r2SCAN+rVV10 predicts that Sr(BF4)2 (space group P-3m1) has an electron effective mass for density of states calculations of 0.72 mₑ, a N_c at room temperature of 1.5e+19 cm^-3, an energy difference between the first and second conduction bands of 1.02 eV, an effective mass (holes) of 10 mₑ, a hole DOS mass m_dh of 14 mₑ and an effective density of states at the valence band edge at room temperature of 1.4e+21 cm^-3. HSE06 hybrid DFT predicts that K2DyTmTe4 (space group P2/m) (remark: 4f levels left out) has a calculated electronic band gap of 1.92 eV. r2SCAN+rVV10 predicts that Tl2B2S5 (space group Cmcm) has an energy separation ΔE to the next valence band of 0.02 eV. r2SCAN meta-GGA gives NbPt4Zn3 (space group P4/mmm) a calculated electronic band gap of 0.00 eV. r2SCAN meta-GGA gives SrRu2Si2 (space group I4/mmm) a colour parameter L* of 69, a colour parameter a* of -1, a b* value of 1 and a C*_ab of 1. r2SCAN+U predicts that Li2Fe2O(PO4)2F (space group P1) has a formation energy from the elements of -2.26 eV/atom. r2SCAN+rVV10 predicts that Li2BiNpTe4 (space group P2/m) has an electron band mass of 0.34 mₑ. r2SCAN meta-GGA predicts that Li8CdTl3 (space group Cm) has a smallest lithium–lithium separation d_min of 2.79 Å, a closest Li–Tl contact distance of 2.79 Å and a closest Li–Cd contact distance of 2.83 Å. r2SCAN+rVV10 predicts that TaBr2Cl2 (space group Immm) has an electron band mass of 2.70 mₑ. r2SCAN+rVV10 predicts that Li3PaTi2Te6 (space group C2/m) has a 6d-projected local density of states at the Fermi level per eV per protactinium atom of 0.016, a 5f-projected local density of states at the Fermi level per eV per protactinium atom of 0.24, a 3d-projected local density of states at the Fermi level per eV per titanium atom of 0.22, a 5s-projected local density of states at the Fermi level per eV per tellurium atom of 0.00 and a 5p-projected local density of states at the Fermi level per eV per tellurium atom of 0.009. r2SCAN meta-GGA gives Lu2MoO6 (space group I4_1/acd) an atomic volume of 12.2 Å³ per atom. r2SCAN meta-GGA gives CrU2Se6 (space group P2_1/c) a formation energy from the elements of -1.25 eV/atom.